Relaxed structures from a DFT study of interstitial H near the interface of amorphous Al2O3 on amorphous Si3N4

They can include metastable forms and reference structures, such as a clean host or a free molecule. Learned potentials proposed many of the starting structures, and made any amorphous part.

A periodic cell (Al52HN72O78Si54, charge +1), relaxed in HSE06:
257
Lattice="11 0 0 0 11 0 0 0 22.616" pbc="T T T"
Si 0.891 6.206 0.14
Si 5.852 1.137 0.224
N 6.633 2.68 0.236
O 0.122 4.751 0.236
N 4.539 4.855 0.279
N 10.744 1.939 0.41
N 0.153 10.253 0.438
O 0.036 7.534 0.523
Si 10.17 8.907 0.705
N 2.296 3.232 0.774
Si 6.009 4.204 0.757
Al 2.032 9.917 0.757
Al 8.801 2.39 0.963
O 8.617 0.587 1.127
Si 3.191 1.76 1.064
N 2.211 6.043 1.181
Si 3.154 4.621 1.271
N 1.991 0.631 1.35
Si 3.323 7.322 1.407
N 7.001 9.074 1.443
Si 0.322 0.677 1.503
N 8.751 6.088 1.647
N 6.063 0.524 1.79
N 2.501 8.687 2.025
Si 7.521 10.711 1.996
N 6.436 4.678 2.344
N 9.545 9.029 2.268
N 4.71 7.003 2.402
N 4.068 1.892 2.539
Si 8.599 7.562 2.558
Si 5.875 8.335 2.561
N 8.841 3.22 2.689
Si 8.143 4.795 2.656
Si 4.885 0.398 3.046
N 3.671 4.491 2.965
N 10.943 0.352 3.139
N 4.855 9.576 3.142
Si 5.086 5.449 3.157
N 7.116 7.47 3.405
Si 3.21 9.283 3.462
Si 9.712 10.189 3.581
N 8.106 10.818 3.641
Si 3.384 2.945 3.71
H 10.547 7.727 3.743
N 2.893 10.959 3.888
Si 1.369 0.852 4.03
N 1.697 2.525 3.963
N 9.659 7.288 3.967
N 0.334 4.94 4.15
Si 8.877 3.114 4.429
N 8.419 5.085 4.439
N 5.617 0.739 4.538
Si 10.114 5.805 4.728
Si 7.152 6.411 4.746
N 5.651 5.616 4.797
Si 7.216 0.468 4.968
Si 0.716 3.573 4.977
N 2.759 8.801 5.111
N 10.066 9.519 5.136
N 7.681 2.23 5.28
N 4.026 2.8 5.346
N 10.234 2.81 5.492
Si 2.747 10.5 5.587
N 1.197 0.253 5.656
Si 9.311 8.056 5.717
Si 4.898 1.403 5.892
N 7.628 7.466 5.984
N 10.241 6.71 6.207
N 7.215 10.301 6.311
Si 10.912 10.439 6.334
Si 5.179 5.512 6.437
N 1.494 3.723 6.513
Si 2.96 7.832 6.478
N 3.834 0.283 6.617
Si 3.162 3.435 6.695
N 4.64 7.234 6.716
Si 7.184 2.913 6.813
N 9.754 0.512 7.016
N 3.77 4.95 7.064
Si 7.151 8.67 7.069
N 6.067 1.633 7.166
Si 10.041 2.177 7.17
N 1.847 6.73 7.222
N 6.277 4.38 7.264
N 8.841 8.96 7.545
Si 8.386 10.685 7.499
Si 0.173 6.497 7.566
N 0.469 9.427 7.593
N 8.627 2.884 7.818
N 3.203 8.979 7.828
N 3.5 2.521 8.122
Si 0.875 3.919 8.14
Si 3.539 0.828 8.218
Si 4.561 7.991 8.245
Si 2.924 5.833 8.252
N 0.255 2.373 8.469
N 10.689 5.07 8.457
N 6.198 8.415 8.551
Si 10.187 8.857 8.585
Si 1.841 9.648 8.622
N 2.054 0.316 8.808
Si 6.275 1.093 8.803
N 7.62 0.001 9.001
Si 6.037 4.047 9.042
N 10.687 7.365 8.954
N 2.14 4.591 9.078
N 4.782 0.47 9.365
N 3.82 6.875 9.383
Si 8.295 3.241 9.483
N 6.713 2.528 9.558
Si 3.259 3.42 9.593
N 7.498 4.798 9.591
Si 1.188 1.524 9.678
Si 10.58 6.035 9.946
N 9.906 9.792 9.921
N 4.665 4.295 10.006
N 1.603 9.137 10.248
Si 6.197 8.429 10.295
Si 8.382 10.32 10.415
N 2.333 2.441 10.625
Al 3.069 8.112 10.699
N 9.359 3.075 10.815
O 6.299 6.743 10.835
N 4.701 9.095 10.816
Si 7.67 5.738 10.903
O 9.207 6.212 10.895
Si 0.288 10.033 10.929
Si 4.586 10.841 10.94
N 0.267 0.817 10.96
Al 4.575 5.796 11.045
O 0.709 5.916 11.062
N 7.481 9.044 11.194
N 8.64 0.44 11.633
Si 9.84 1.594 11.552
O 3.255 0.109 11.903
O 3.441 6.893 11.94
N 5.682 0.413 12.123
Al 2.663 1.756 12.306
Al 9.235 3.985 12.431
O 7.684 4.982 12.44
O 10.94 9.547 12.382
O 4.976 5.171 12.806
Al 0.947 5.798 12.761
Al 7.367 0.303 12.88
Al 7.317 8.459 12.979
O 3.999 2.763 13.083
O 9.807 2.309 13.168
O 2.006 4.45 13.349
O 10.582 4.691 13.252
Al 5.353 1.744 13.429
Al 4.775 10.225 13.407
Al 4.312 7.244 13.47
O 6.175 7.238 13.468
O 1.438 1.708 13.7
O 1.14 7.189 13.702
Al 9.945 9.709 13.713
Al 6.506 5.494 13.823
O 8.884 8.26 13.811
O 7.088 1.772 13.911
Al 0.658 3.368 13.919
Al 3.696 4.403 13.943
O 3.939 8.853 13.893
O 6.63 9.844 13.896
O 8.755 10.903 14.232
O 4.491 0.576 14.483
Al 8.813 1.707 14.828
O 3.832 6.166 14.785
O 0.304 9.858 14.856
Al 1.01 0.533 15.041
Al 0.902 8.192 15.016
O 7.871 5.972 15.09
O 5.97 4.284 15.157
Al 8.829 7.421 15.41
O 8.759 3.421 15.48
Al 7.483 10.263 15.557
O 10.513 1.249 15.701
O 0.567 3.563 15.691
O 3.4 3.682 15.664
O 10.542 7.4 15.959
O 2.344 0.129 16.105
Al 4.266 0.262 16.203
Al 7.48 4.571 16.187
Al 3.116 6.761 16.247
O 2.214 8.28 16.194
O 8.118 8.773 16.336
O 8.175 0.864 16.415
Al 4.963 3.465 16.504
O 6.042 10.684 16.45
Al 10.075 3.577 16.641
O 1.761 5.685 16.59
Al 1.985 3.935 16.692
O 4.902 1.763 16.878
Al 0.178 6.294 17.185
Al 6.633 1.303 17.285
O 9.792 5.19 17.334
Al 2.338 9.719 17.262
Al 9.924 0.812 17.351
O 6.841 3.188 17.356
O 6.808 5.67 17.577
O 3.987 10.117 17.593
O 4.158 6.819 17.663
O 9.601 2.491 17.96
O 4.572 4.152 18.099
O 9.565 10.2 18.059
Al 5.855 6.968 18.24
Al 8.214 8.96 18.222
O 1.51 3.431 18.317
O 6.372 8.604 18.307
O 0.49 0.812 18.363
O 1.336 9.27 18.591
Al 5.432 10.105 18.622
Al 6.327 4.31 18.741
O 6.726 0.388 18.839
O 0.829 6.441 18.802
O 8.985 7.448 18.818
Al 3.66 6.242 19.309
Al 10.979 10.29 19.275
Al 1.489 1.918 19.415
Al 9.186 5.772 19.371
Al 9.219 3.153 19.52
O 7.924 4.466 19.609
O 3.277 1.805 19.695
Al 4.027 3.383 19.658
O 10.348 4.477 19.765
Al 1.276 7.83 19.85
Al 1.107 4.811 19.907
O 5.366 6.184 19.859
O 2.952 4.803 19.978
O 3.085 7.743 20.002
O 8.016 9.447 20.086
O 5.712 3.434 20.203
O 4.538 10.175 20.157
Al 7.914 0.288 20.297
O 8.132 2.087 20.377
O 10.874 8.79 20.407
O 9.804 0.262 20.455
Al 9.225 8.188 20.596
O 1.426 0.539 20.703
O 1.043 3.151 20.915
Al 3.348 0.362 20.953
O 9.088 6.461 21.081
Al 7.234 3.409 21.225
O 1.141 6.322 21.152
Al 4.119 8.721 21.174
O 5.932 8.113 21.502
Al 10.956 0.53 21.69
O 6.774 0.056 21.812
Al 5.341 6.347 21.844
O 2.909 9.791 21.901
O 6.845 5.269 22.216
Al 7.09 9.241 22.2
O 8.797 3.753 22.293
O 8.896 8.79 22.288
N 4.208 1.226 22.397
Al 8.716 5.504 22.514
O 3.932 7.459 22.491
Si 0.798 3.267 22.565

A periodic cell (Al52HN72O78Si54, net moment 1 μB), relaxed in HSE06:
257
Lattice="11 0 0 0 11 0 0 0 22.616" pbc="T T T"
Si 5.849 1.146 0.224
N 6.621 2.69 0.22
O 0.129 4.75 0.236
Si 0.889 6.211 0.15
N 4.537 4.861 0.277
N 10.751 1.94 0.418
N 0.146 10.249 0.435
O 0.028 7.54 0.523
Si 10.149 8.912 0.699
N 2.3 3.234 0.782
Si 6.007 4.208 0.755
Al 2.028 9.911 0.762
Al 8.817 2.397 0.966
O 8.616 0.599 1.087
Si 3.188 1.755 1.073
N 2.215 6.049 1.185
N 1.985 0.627 1.344
Si 3.159 4.625 1.281
Si 3.335 7.325 1.413
N 6.934 9.138 1.388
Si 0.317 0.665 1.514
N 8.755 6.059 1.607
N 6.079 0.573 1.799
N 2.518 8.691 2.03
Si 7.526 10.722 1.973
N 9.495 9.041 2.243
N 6.439 4.674 2.339
N 4.727 7.007 2.397
N 4.06 1.889 2.545
Si 5.906 8.346 2.534
Si 8.697 7.501 2.575
N 8.856 3.229 2.692
Si 8.149 4.799 2.651
Si 4.903 0.405 3.048
N 3.68 4.492 2.972
N 10.945 0.317 3.145
N 4.877 9.579 3.148
Si 5.1 5.455 3.164
N 7.162 7.461 3.343
Si 3.233 9.284 3.471
Si 9.696 10.156 3.606
N 8.118 10.851 3.612
Si 3.379 2.942 3.72
H 10.619 7.791 3.781
N 9.776 7.246 3.873
N 2.897 10.953 3.897
Si 1.365 0.835 4.041
N 1.693 2.513 3.973
N 0.353 4.939 4.237
Si 8.901 3.152 4.439
N 8.436 5.117 4.428
N 5.634 0.753 4.536
Si 10.136 5.858 4.745
Si 7.178 6.457 4.733
N 5.671 5.643 4.797
Si 7.253 0.534 4.939
Si 0.718 3.549 5.013
N 2.78 8.791 5.118
N 10.036 9.483 5.158
N 7.68 2.282 5.266
N 4.027 2.791 5.351
N 10.237 2.78 5.506
Si 2.745 10.491 5.596
N 1.189 0.23 5.658
Si 4.908 1.395 5.895
N 7.54 7.56 5.968
Si 9.2 8.14 5.998
N 10.166 6.734 6.244
N 7.288 10.367 6.247
Si 5.19 5.486 6.438
Si 10.902 10.414 6.351
N 1.5 3.677 6.542
Si 2.949 7.821 6.489
N 3.834 0.282 6.621
Si 3.168 3.41 6.711
Si 6.508 8.807 6.656
Si 7.193 2.911 6.817
N 4.609 7.175 6.757
N 9.752 0.479 7.052
N 3.777 4.922 7.068
N 6.073 1.631 7.166
Si 10.034 2.134 7.187
N 1.839 6.698 7.193
N 6.284 4.368 7.272
Si 8.4 10.551 7.501
Si 0.162 6.491 7.559
N 8.957 8.933 7.566
N 0.541 9.434 7.604
N 8.635 2.88 7.822
N 3.208 8.958 7.838
N 3.522 2.514 8.141
Si 3.563 0.825 8.227
Si 0.868 3.903 8.154
Si 2.92 5.82 8.242
Si 4.548 7.969 8.278
N 0.251 2.358 8.496
N 10.685 5.062 8.459
N 6.146 8.472 8.539
Si 10.264 8.86 8.602
Si 1.877 9.655 8.642
N 2.087 0.32 8.84
Si 6.311 1.069 8.793
Si 6.041 4.029 9.049
N 10.774 7.364 8.976
N 7.645 10.973 8.994
N 2.14 4.581 9.082
N 4.809 0.453 9.361
N 3.794 6.859 9.407
Si 8.301 3.229 9.484
N 6.722 2.509 9.561
Si 3.268 3.42 9.603
N 7.501 4.78 9.599
Si 1.203 1.522 9.692
Si 10.599 6.031 9.944
N 4.675 4.291 10.016
N 9.945 9.774 9.953
Si 6.2 8.455 10.255
N 1.633 9.152 10.273
Si 8.406 10.302 10.404
N 2.347 2.443 10.642
Al 3.08 8.113 10.723
N 9.362 3.064 10.822
O 6.303 6.747 10.828
Si 7.673 5.75 10.888
O 9.214 6.216 10.878
N 4.712 9.098 10.881
Si 4.603 10.844 10.935
N 0.29 0.82 10.985
Al 4.582 5.803 11.04
Si 0.316 10.036 10.953
O 0.708 5.881 11.079
N 7.487 9.042 11.182
N 8.663 0.42 11.638
Si 9.851 1.587 11.558
O 3.28 0.104 11.934
O 3.446 6.891 11.961
N 5.692 0.439 12.111
Al 2.668 1.754 12.318
Al 9.237 3.991 12.422
O 7.693 4.995 12.435
O 10.991 9.56 12.417
O 4.981 5.163 12.805
Al 0.945 5.789 12.774
Al 7.368 0.302 12.865
Al 7.307 8.462 12.956
O 4 2.764 13.094
O 9.818 2.31 13.177
O 10.573 4.692 13.268
Al 5.36 1.746 13.425
O 1.999 4.441 13.362
Al 4.74 10.232 13.364
O 6.174 7.24 13.474
Al 4.317 7.258 13.481
O 1.441 1.702 13.713
O 1.137 7.181 13.716
Al 9.94 9.715 13.707
Al 6.507 5.493 13.809
O 8.879 8.265 13.799
O 7.096 1.772 13.91
Al 0.645 3.358 13.922
Al 3.697 4.405 13.94
O 3.939 8.861 13.93
O 6.628 9.849 13.876
O 8.754 10.906 14.237
O 4.492 0.574 14.47
Al 8.81 1.709 14.826
O 3.83 6.167 14.784
O 0.283 9.857 14.88
Al 1.003 0.528 15.045
Al 0.888 8.194 15.019
O 7.87 5.97 15.086
O 5.966 4.281 15.151
Al 8.82 7.425 15.397
O 8.755 3.423 15.486
Al 7.475 10.262 15.536
O 10.511 1.255 15.704
O 0.561 3.567 15.696
O 3.396 3.685 15.664
O 10.53 7.395 15.958
O 2.342 0.124 16.103
Al 4.268 0.251 16.185
Al 7.47 4.57 16.178
Al 3.109 6.763 16.241
O 2.198 8.277 16.202
O 8.112 8.777 16.326
O 8.173 0.867 16.416
O 6.042 10.686 16.436
Al 4.959 3.461 16.499
Al 10.07 3.578 16.646
O 1.758 5.685 16.597
Al 1.983 3.935 16.692
O 4.893 1.757 16.87
Al 0.175 6.296 17.186
Al 6.626 1.3 17.277
O 9.791 5.191 17.346
Al 2.336 9.72 17.262
Al 9.918 0.814 17.35
O 6.827 3.188 17.35
O 6.8 5.671 17.564
O 3.989 10.111 17.582
O 4.154 6.823 17.655
O 9.598 2.493 17.963
O 4.561 4.153 18.091
O 9.565 10.201 18.056
Al 5.851 6.97 18.229
Al 8.209 8.965 18.21
O 1.51 3.428 18.317
O 6.366 8.606 18.298
O 0.485 0.815 18.363
O 1.34 9.278 18.599
Al 5.424 10.104 18.623
Al 6.318 4.317 18.736
O 6.714 0.387 18.83
O 0.817 6.445 18.807
O 8.976 7.451 18.804
Al 9.189 5.77 19.349
Al 3.66 6.238 19.298
Al 10.976 10.296 19.278
Al 1.484 1.92 19.417
Al 9.214 3.155 19.522
O 7.92 4.468 19.594
O 3.271 1.803 19.696
Al 4.019 3.382 19.65
O 10.347 4.474 19.767
O 5.367 6.173 19.84
Al 1.102 4.815 19.92
Al 1.273 7.832 19.854
O 2.948 4.805 19.974
O 3.084 7.736 19.998
O 8.01 9.453 20.07
O 5.704 3.433 20.191
O 4.525 10.175 20.153
Al 7.905 0.292 20.292
O 8.116 2.088 20.358
O 10.865 8.79 20.399
O 9.799 0.268 20.456
Al 9.215 8.187 20.585
O 1.416 0.54 20.704
O 1.047 3.154 20.919
Al 3.338 0.361 20.96
O 9.086 6.458 21.06
Al 7.223 3.407 21.217
O 1.14 6.327 21.159
Al 4.112 8.718 21.172
O 5.925 8.109 21.468
Al 10.947 0.533 21.699
O 6.76 0.068 21.791
Al 5.339 6.348 21.841
O 2.894 9.783 21.895
O 6.84 5.265 22.197
Al 7.072 9.25 22.179
O 8.8 3.741 22.267
O 8.884 8.79 22.268
N 4.201 1.22 22.401
Al 8.711 5.493 22.488
O 3.936 7.461 22.49
Si 0.805 3.266 22.574

A periodic cell (Al52HN72O78Si54, net moment 1 μB), relaxed in HSE06:
257
Lattice="11 0 0 0 11 0 0 0 22.616" pbc="T T T"
Si 0.867 6.202 0.142
Si 5.82 1.138 0.226
N 6.58 2.681 0.199
O 0.111 4.741 0.229
N 4.485 4.85 0.241
N 10.724 1.923 0.403
N 0.117 10.229 0.445
O 10.997 7.52 0.509
Si 5.952 4.195 0.728
Si 10.119 8.886 0.72
N 2.267 3.225 0.791
Al 2.001 9.905 0.775
Al 8.789 2.375 0.971
O 8.598 0.565 1.104
Si 3.157 1.747 1.083
N 2.184 6.051 1.194
Si 3.128 4.624 1.273
N 1.951 0.623 1.363
Si 3.316 7.327 1.418
N 6.9 9.136 1.409
Si 0.277 0.655 1.508
N 8.735 6.019 1.655
N 6.057 0.581 1.806
N 2.508 8.694 2.042
Si 7.488 10.71 1.99
N 6.363 4.654 2.3
N 9.507 8.963 2.278
N 4.706 7.008 2.394
N 4.04 1.888 2.55
Si 8.693 7.436 2.648
Si 5.897 8.334 2.57
N 8.812 3.168 2.668
Si 8.07 4.729 2.666
N 3.634 4.505 2.977
N 10.91 0.312 3.139
Si 4.891 0.404 3.059
Si 5.078 5.463 3.17
N 4.867 9.581 3.166
N 7.14 7.462 3.399
Si 3.228 9.29 3.481
Si 9.676 10.128 3.587
N 8.08 10.79 3.631
Si 3.376 2.948 3.718
N 2.877 10.96 3.891
Si 1.339 0.816 4.015
N 1.685 2.5 3.978
N 9.577 7.121 4.038
N 0.254 4.832 4.096
H 1.288 7.054 4.06
Si 8.791 3.211 4.438
N 8.178 4.884 4.397
Si 0.036 6.439 4.542
N 5.618 0.745 4.554
Si 7.256 6.341 4.729
N 5.632 5.693 4.792
Si 7.225 0.45 4.979
Si 0.71 3.483 5.025
N 2.801 8.83 5.148
N 10.008 9.498 5.154
N 7.695 2.191 5.311
N 4.03 2.82 5.347
N 10.198 2.866 5.506
N 1.159 0.236 5.646
Si 9.354 7.919 5.556
Si 2.731 10.527 5.592
Si 4.903 1.419 5.9
N 7.716 7.398 6.033
N 10.579 6.913 6.154
N 7.217 10.293 6.337
Si 10.871 10.42 6.339
Si 5.208 5.559 6.425
N 1.518 3.774 6.502
Si 3.025 7.885 6.52
N 3.807 0.326 6.621
Si 3.192 3.474 6.7
Si 7.183 2.921 6.81
N 4.684 7.273 6.757
N 9.743 0.53 7.033
N 3.806 4.982 7.072
Si 7.232 8.645 7.083
N 6.052 1.657 7.189
Si 10.02 2.199 7.176
N 6.289 4.401 7.26
N 1.94 6.778 7.285
Si 8.366 10.706 7.541
Si 0.27 6.606 7.61
N 0.476 9.47 7.629
N 8.803 9.021 7.702
N 8.616 2.902 7.84
N 3.242 9.027 7.878
N 3.5 2.558 8.13
Si 0.876 3.978 8.129
Si 3.536 0.866 8.223
Si 2.99 5.858 8.285
Si 4.603 8.032 8.281
N 10.71 5.152 8.432
N 0.258 2.431 8.463
N 6.234 8.439 8.579
Si 10.19 8.906 8.627
Si 1.853 9.691 8.642
N 2.052 0.363 8.821
Si 6.271 1.138 8.828
N 7.625 0.078 9.049
Si 6.037 4.091 9.032
N 10.736 7.427 9.007
N 2.152 4.627 9.076
N 4.775 0.507 9.376
N 3.863 6.91 9.423
Si 8.281 3.27 9.495
N 6.694 2.578 9.582
Si 3.265 3.456 9.601
N 7.5 4.838 9.593
Si 1.189 1.578 9.675
Si 10.59 6.069 9.95
N 4.667 4.344 10.004
N 9.94 9.838 9.98
Si 6.228 8.47 10.309
N 1.636 9.194 10.28
Si 8.403 10.366 10.435
N 2.343 2.479 10.636
Al 3.095 8.158 10.713
N 9.351 3.11 10.828
N 4.73 9.135 10.85
Si 7.676 5.771 10.908
O 9.216 6.237 10.901
O 6.32 6.784 10.869
Si 4.598 10.879 10.945
N 0.285 0.88 10.975
Si 0.322 10.091 10.962
Al 4.586 5.842 11.052
O 0.709 5.912 11.074
N 7.503 9.087 11.218
Si 9.85 1.636 11.568
N 8.661 0.475 11.669
O 3.272 0.134 11.932
O 3.448 6.935 11.959
N 5.689 0.463 12.125
Al 2.658 1.783 12.314
Al 9.234 4.029 12.436
O 7.685 5.016 12.447
O 0.006 9.64 12.436
O 4.975 5.197 12.81
Al 0.94 5.821 12.773
Al 7.364 0.33 12.888
Al 7.311 8.49 12.987
O 3.996 2.793 13.087
O 9.829 2.354 13.186
O 10.568 4.734 13.275
Al 5.354 1.779 13.435
O 1.991 4.467 13.358
Al 4.749 10.266 13.39
Al 4.311 7.285 13.489
O 6.172 7.269 13.493
O 1.436 1.725 13.714
O 1.125 7.217 13.712
Al 9.943 9.744 13.721
Al 6.5 5.519 13.826
O 8.887 8.289 13.813
O 7.089 1.8 13.925
Al 0.632 3.383 13.919
Al 3.686 4.43 13.941
O 3.938 8.891 13.92
O 6.622 9.876 13.896
O 8.747 10.928 14.251
O 4.483 0.611 14.482
Al 8.801 1.728 14.844
O 3.818 6.192 14.785
O 0.275 9.877 14.903
Al 0.88 8.212 15.031
Al 0.997 0.551 15.051
O 7.867 5.988 15.093
O 5.962 4.303 15.155
Al 8.819 7.441 15.41
O 8.749 3.437 15.494
Al 7.47 10.282 15.558
O 10.5 1.273 15.713
O 0.557 3.579 15.693
O 3.392 3.704 15.661
O 10.526 7.409 15.969
O 2.335 0.143 16.109
Al 4.256 0.274 16.198
Al 7.471 4.587 16.19
Al 3.097 6.777 16.247
O 2.197 8.295 16.202
O 8.098 8.787 16.335
O 8.162 0.881 16.431
O 6.028 10.708 16.437
Al 4.954 3.479 16.503
O 1.747 5.696 16.593
Al 10.07 3.581 16.653
Al 1.977 3.946 16.692
O 4.878 1.777 16.886
Al 0.161 6.298 17.191
Al 6.61 1.313 17.291
O 9.778 5.195 17.336
Al 2.325 9.736 17.269
Al 9.908 0.82 17.359
O 6.814 3.203 17.353
O 6.788 5.684 17.569
O 3.977 10.128 17.591
O 4.141 6.832 17.658
O 9.592 2.499 17.971
O 4.542 4.168 18.092
O 9.555 10.2 18.052
Al 5.837 6.98 18.235
Al 8.196 8.966 18.224
O 1.493 3.429 18.31
O 6.348 8.616 18.3
O 0.475 0.812 18.365
O 1.328 9.28 18.601
Al 5.405 10.109 18.641
Al 6.3 4.332 18.742
O 6.692 0.392 18.84
O 0.813 6.447 18.805
O 8.957 7.446 18.818
Al 3.644 6.237 19.298
Al 10.958 10.29 19.277
Al 1.465 1.921 19.422
Al 9.162 5.776 19.384
Al 9.2 3.159 19.53
Al 4.003 3.382 19.649
O 7.903 4.469 19.599
O 3.252 1.804 19.701
O 10.33 4.484 19.767
O 5.354 6.173 19.839
Al 1.087 4.817 19.919
Al 1.26 7.832 19.857
O 2.931 4.803 19.97
O 3.07 7.736 19.999
O 7.999 9.453 20.065
O 5.688 3.429 20.183
O 4.499 10.175 20.165
Al 7.886 0.288 20.301
O 8.103 2.083 20.355
O 10.846 8.785 20.398
O 9.78 0.261 20.452
Al 9.194 8.188 20.603
O 1.396 0.536 20.708
O 1.026 3.15 20.913
Al 3.309 0.357 20.968
O 9.058 6.457 21.088
Al 7.206 3.401 21.215
O 1.127 6.321 21.154
Al 4.087 8.718 21.182
O 5.9 8.11 21.476
Al 10.925 0.51 21.699
O 6.736 0.058 21.798
Al 5.312 6.348 21.844
O 2.862 9.778 21.903
O 6.808 5.261 22.195
Al 7.042 9.242 22.211
O 8.771 3.734 22.267
O 8.856 8.792 22.281
N 4.168 1.206 22.413
Al 8.678 5.485 22.524
O 3.906 7.458 22.491
Si 0.777 3.253 22.569
